At the DFT-r2SCAN level, ZrNi2Ga4 (space group Pnma) shows an average atomic basin volume of zirconium from Bader analysis of 14.5 Å³, an average atomic basin volume of nickel from Bader analysis of 14.3 Å³ and an average atomic basin volume of gallium from Bader analysis of 14.9 Å³. At the r2SCAN+rVV10 level, K4Ce3BiSe8 (space group R-3m) shows an average atomic basin volume of potassium from Bader analysis of 21.6 Å³, an average atomic basin volume of cerium from Bader analysis of 21.5 Å³, an average atomic basin volume of bismuth from Bader analysis of 24.2 Å³ and an average atomic basin volume of selenium from Bader analysis of 39.8 Å³. According to DFT-r2SCAN, NdCe5N6 (space group C2/m, No. 12) has an average atomic basin volume of cerium from Bader analysis of 18.1 Å³, an average atomic basin volume of neodymium from Bader analysis of 18.0 Å³ and an average atomic basin volume of nitrogen from Bader analysis of 14.9 Å³. According to DFT-r2SCAN, AuMgGd (space group P-62m, No. 189) has an average atomic basin volume of gadolinium from Bader analysis of 20.0 Å³, an average atomic basin volume of magnesium from Bader analysis of 8.0 Å³ and an average atomic basin volume of gold from Bader analysis of 41.2 Å³. At the DFT-r2SCAN level, skutterudite Co2Ge3Te3 (space group R-3) shows an average atomic basin volume of cobalt from Bader analysis of 12.8 Å³, an average atomic basin volume of germanium from Bader analysis of 18.9 Å³ and an average atomic basin volume of tellurium from Bader analysis of 27.6 Å³. At the r2SCAN+rVV10 level, C24H38N2O4 (space group P-1, No. 2) shows an average atomic basin volume of carbon from Bader analysis of 9.3 Å³, an average atomic basin volume of hydrogen from Bader analysis of 6.3 Å³, an average atomic basin volume of oxygen from Bader analysis of 17.8 Å³ and an average atomic basin volume of nitrogen from Bader analysis of 10.1 Å³. According to r2SCAN+rVV10, C22H27Cl2NPb (space group C2, No. 5) has an average atomic basin volume of nitrogen from Bader analysis of 7.3 Å³, an average atomic basin volume of hydrogen from Bader analysis of 6.4 Å³, an average atomic basin volume of lead from Bader analysis of 21.2 Å³, an average atomic basin volume of carbon from Bader analysis of 11.3 Å³ and an average atomic basin volume of chlorine from Bader analysis of 34.3 Å³. At the DFT-r2SCAN level, MnNb2Hf (space group Immm, No. 71) shows an average atomic basin volume of hafnium from Bader analysis of 15.3 Å³, an average atomic basin volume of niobium from Bader analysis of 17.7 Å³ and an average atomic basin volume of manganese from Bader analysis of 16.9 Å³. According to DFT-r2SCAN, In2Pt3Mg2 (space group R-3m, No. 166) has an average atomic basin volume of magnesium from Bader analysis of 6.3 Å³, an average atomic basin volume of platinum from Bader analysis of 27.5 Å³ and an average atomic basin volume of indium from Bader analysis of 17.0 Å³. At the DFT-r2SCAN level, SnZn4Pt15 (space group P4/mmm, No. 123) shows an average atomic basin volume of platinum from Bader analysis of 16.6 Å³, an average atomic basin volume of zinc from Bader analysis of 9.7 Å³ and an average atomic basin volume of tin from Bader analysis of 13.3 Å³. According to DFT-r2SCAN, RbPuSbO6 (space group Imma) has an average atomic basin volume of rubidium from Bader analysis of 30.4 Å³, an average atomic basin volume of plutonium from Bader analysis of 13.8 Å³, an average atomic basin volume of antimony from Bader analysis of 8.9 Å³ and an average atomic basin volume of oxygen from Bader analysis of 16.0 Å³. At the DFT-r2SCAN level, PtRhB (space group Fdd2, No. 43) shows an average atomic basin volume of rhodium from Bader analysis of 13.8 Å³, an average atomic basin volume of platinum from Bader analysis of 16.5 Å³ and an average atomic basin volume of boron from Bader analysis of 6.3 Å³. According to DFT-r2SCAN, InAg4Mg5 (space group P4/mmm, No. 123) has an average atomic basin volume of magnesium from Bader analysis of 6.5 Å³, an average atomic basin volume of silver from Bader analysis of 30.4 Å³ and an average atomic basin volume of indium from Bader analysis of 35.4 Å³. According to DFT-r2SCAN, Ca6Pt2Ag (space group Immm) has an average atomic basin volume of calcium from Bader analysis of 19.1 Å³, an average atomic basin volume of platinum from Bader analysis of 45.1 Å³ and an average atomic basin volume of silver from Bader analysis of 52.0 Å³. According to r2SCAN+rVV10, Rb2Ag2SrBr6 (space group C2/m) has an average atomic basin volume of rubidium from Bader analysis of 30.9 Å³, an average atomic basin volume of silver from Bader analysis of 24.3 Å³, an average atomic basin volume of strontium from Bader analysis of 19.4 Å³ and an average atomic basin volume of bromine from Bader analysis of 42.3 Å³. According to DFT-r2SCAN, CaK3HAs2O8 (space group C2/m, No. 12) has an average atomic basin volume of potassium from Bader analysis of 19.5 Å³, an average atomic basin volume of calcium from Bader analysis of 11.7 Å³, an average atomic basin volume of hydrogen from Bader analysis of 1.2 Å³, an average atomic basin volume of arsenic from Bader analysis of 7.8 Å³ and an average atomic basin volume of oxygen from Bader analysis of 17.5 Å³.